Relaxed structures from a DFT study of the reaction AsH2C(CH3)3(g) → AsHC(CH3)3* + H* (dissociative adsorption; AsHC(CH3)3 goes to the Ga atom and H to the As atom) at two bonded surface atoms (bare Ga and bare As) on clean GaAs(110)

They can include metastable forms and reference structures, such as a clean host or a free molecule. Learned potentials proposed many of the starting structures, and made any amorphous part.

A slab (As31C4Ga30H23), relaxed in r2SCAN+rVV10 with the first 24 atoms held:
88
Lattice="11.9806 0 0 0 11.2954 0 0 0 27.5" pbc="T T F"
H 0 0.529 6.033
H 3.994 0.529 6.033
H 7.987 0.529 6.033
H 1.997 3.73 6
H 5.99 3.73 6
H 9.984 3.73 6
H 0 6.176 6.033
H 3.994 6.176 6.033
H 7.987 6.176 6.033
H 1.997 9.378 6
H 5.99 9.378 6
H 9.984 9.378 6
As 0 1.412 7.282
As 3.994 1.412 7.282
As 7.987 1.412 7.282
Ga 1.997 2.824 7.282
Ga 5.99 2.824 7.282
Ga 9.984 2.824 7.282
As 0 7.06 7.282
As 3.994 7.06 7.282
As 7.987 7.06 7.282
Ga 1.997 8.472 7.282
Ga 5.99 8.472 7.282
Ga 9.984 8.472 7.282
Ga 0 5.57 9.24
Ga 3.998 5.57 9.239
Ga 7.982 5.571 9.241
Ga 0 11.222 9.243
Ga 3.994 11.225 9.246
Ga 7.988 11.223 9.242
As 1.998 4.161 9.293
As 5.99 4.155 9.298
As 9.983 4.163 9.292
As 1.997 9.81 9.291
As 5.99 9.811 9.291
As 9.984 9.809 9.291
As 0.001 1.323 11.265
As 3.994 1.319 11.271
As 7.987 1.321 11.263
Ga 2 2.742 11.264
Ga 5.99 2.74 11.276
Ga 9.982 2.742 11.262
As 0.001 6.956 11.267
As 3.994 6.961 11.264
As 7.985 6.961 11.267
Ga 1.995 8.38 11.253
Ga 5.989 8.386 11.256
Ga 9.985 8.378 11.252
As 2 9.825 13.236
As 5.988 9.835 13.241
As 9.981 9.828 13.232
As 5.991 4.144 13.274
As 2.004 4.167 13.27
As 9.98 4.17 13.266
Ga 0.002 5.582 13.331
Ga 4.012 5.581 13.32
Ga 7.97 5.581 13.326
Ga 0.001 11.237 13.319
Ga 3.992 11.255 13.341
Ga 7.985 11.253 13.325
Ga 2.007 2.325 14.834
Ga 9.984 2.323 14.82
Ga 1.981 8.003 14.802
Ga 5.988 8.01 14.804
Ga 10.001 8.01 14.799
Ga 5.991 2.499 15.074
As 0.002 1.14 15.481
As 3.995 1.133 15.488
As 7.992 1.134 15.466
As 3.985 6.826 15.464
As 7.998 6.834 15.465
As 11.978 6.805 15.486
As 5.871 3.92 17.237
H 6.072 5.407 17.166
H 8.749 3.013 17.669
H 4.488 3.902 17.836
H 8.62 4.721 18.129
H 6.982 1.344 18.377
C 8.434 3.697 18.46
C 6.972 3.475 18.836
C 6.707 2.016 19.193
H 9.062 3.503 19.335
H 5.659 1.845 19.447
H 6.727 5.452 19.719
C 6.559 4.404 19.972
H 7.311 1.746 20.065
H 5.509 4.276 20.24
H 7.161 4.172 20.857

A slab (As31C4Ga30H23), relaxed in r2SCAN+rVV10 with the first 24 atoms held:
88
Lattice="11.9806 0 0 0 11.2954 0 0 0 27.5" pbc="T T F"
H 0 0.529 6.033
H 3.994 0.529 6.033
H 7.987 0.529 6.033
H 1.997 3.73 6
H 5.99 3.73 6
H 9.984 3.73 6
H 0 6.176 6.033
H 3.994 6.176 6.033
H 7.987 6.176 6.033
H 1.997 9.378 6
H 5.99 9.378 6
H 9.984 9.378 6
As 0 1.412 7.282
As 3.994 1.412 7.282
As 7.987 1.412 7.282
Ga 1.997 2.824 7.282
Ga 5.99 2.824 7.282
Ga 9.984 2.824 7.282
As 0 7.06 7.282
As 3.994 7.06 7.282
As 7.987 7.06 7.282
Ga 1.997 8.472 7.282
Ga 5.99 8.472 7.282
Ga 9.984 8.472 7.282
Ga 3.999 5.571 9.242
Ga 7.983 5.569 9.236
Ga 11.979 5.57 9.239
Ga 0.001 11.222 9.243
Ga 3.993 11.223 9.241
Ga 7.987 11.225 9.246
As 1.997 4.164 9.291
As 5.99 4.153 9.3
As 9.983 4.16 9.293
As 1.997 9.808 9.292
As 5.99 9.811 9.29
As 9.984 9.811 9.29
As 0.004 1.32 11.267
As 3.992 1.323 11.259
As 7.987 1.32 11.271
Ga 1.999 2.745 11.261
Ga 5.991 2.741 11.283
Ga 9.984 2.739 11.264
As 3.995 6.961 11.269
As 7.985 6.963 11.256
As 11.978 6.955 11.266
Ga 1.993 8.376 11.254
Ga 5.99 8.387 11.255
Ga 9.985 8.381 11.251
As 1.998 9.814 13.242
As 5.988 9.84 13.237
As 9.982 9.829 13.234
As 2.002 4.17 13.267
As 5.99 4.152 13.281
As 9.979 4.167 13.266
Ga 0 5.582 13.33
Ga 4.009 5.585 13.331
Ga 7.974 5.582 13.307
Ga 0.002 11.235 13.323
Ga 3.984 11.251 13.314
Ga 7.987 11.257 13.34
Ga 1.994 2.324 14.823
Ga 9.973 2.329 14.833
Ga 1.999 7.993 14.816
Ga 5.989 8.014 14.795
Ga 10.007 8.005 14.793
Ga 5.986 2.485 15.05
As 7.997 6.833 15.435
As 3.979 1.123 15.461
As 7.986 1.138 15.488
As 11.975 1.142 15.483
As 0.003 6.802 15.486
As 4.005 6.815 15.484
H 8.56 4.612 17.434
As 5.737 3.47 17.455
H 4.387 4.054 17.788
H 6.669 6.31 17.888
H 5.529 2.147 18.149
H 8.594 3.074 18.32
C 8.353 4.137 18.396
C 6.906 4.358 18.826
C 6.55 5.838 18.864
H 9.023 4.581 19.139
H 5.525 5.996 19.205
H 7.223 6.348 19.561
H 6.899 2.648 20.176
C 6.633 3.706 20.175
H 5.586 3.801 20.47
H 7.241 4.206 20.938

A slab (As31C4Ga30H23), relaxed in r2SCAN+rVV10 with the first 24 atoms held:
88
Lattice="11.9806 0 0 0 11.2954 0 0 0 27.5" pbc="T T F"
H 0 0.529 6.033
H 3.994 0.529 6.033
H 7.987 0.529 6.033
H 1.997 3.73 6
H 5.99 3.73 6
H 9.984 3.73 6
H 0 6.176 6.033
H 3.994 6.176 6.033
H 7.987 6.176 6.033
H 1.997 9.378 6
H 5.99 9.378 6
H 9.984 9.378 6
As 0 1.412 7.282
As 3.994 1.412 7.282
As 7.987 1.412 7.282
Ga 1.997 2.824 7.282
Ga 5.99 2.824 7.282
Ga 9.984 2.824 7.282
As 0 7.06 7.282
As 3.994 7.06 7.282
As 7.987 7.06 7.282
Ga 1.997 8.472 7.282
Ga 5.99 8.472 7.282
Ga 9.984 8.472 7.282
Ga 0 5.57 9.24
Ga 3.997 5.57 9.239
Ga 7.982 5.571 9.241
Ga 0 11.222 9.243
Ga 3.993 11.224 9.245
Ga 7.987 11.223 9.243
As 1.998 4.162 9.293
As 5.99 4.155 9.297
As 9.982 4.162 9.292
As 1.997 9.81 9.291
As 5.99 9.811 9.291
As 9.984 9.809 9.291
As 0.001 1.322 11.266
As 3.994 1.318 11.27
As 7.987 1.321 11.264
Ga 2 2.741 11.264
Ga 5.99 2.74 11.275
Ga 9.983 2.742 11.262
As 0 6.956 11.266
As 3.994 6.962 11.263
As 7.985 6.961 11.267
Ga 1.995 8.379 11.252
Ga 5.99 8.387 11.257
Ga 9.985 8.38 11.254
As 1.998 9.822 13.237
As 5.989 9.835 13.243
As 9.979 9.829 13.235
As 5.989 4.146 13.27
As 2.003 4.167 13.269
As 9.979 4.171 13.265
Ga 0.002 5.583 13.33
Ga 4.011 5.582 13.318
Ga 7.969 5.582 13.326
Ga 0 11.236 13.32
Ga 3.99 11.252 13.338
Ga 7.983 11.258 13.329
Ga 2.002 2.323 14.833
Ga 9.98 2.328 14.823
Ga 1.986 8 14.803
Ga 5.995 8.009 14.805
Ga 10.003 8.009 14.801
Ga 5.982 2.502 15.07
As 3.99 1.13 15.484
As 7.985 1.142 15.471
As 11.978 1.141 15.482
As 0.001 6.804 15.486
As 3.991 6.823 15.462
As 8.002 6.831 15.468
As 5.809 3.914 17.228
H 6.19 5.368 17.233
H 4.386 4.039 17.703
H 8.559 2.798 17.846
H 6.624 1.199 18.282
H 8.503 4.462 18.461
C 8.215 3.428 18.669
C 6.711 3.291 18.889
C 6.316 1.835 19.114
H 5.239 1.723 19.253
H 8.74 3.106 19.573
H 6.512 5.219 19.883
H 6.811 1.466 20.018
C 6.252 4.172 20.046
H 5.175 4.104 20.206
H 6.749 3.842 20.964
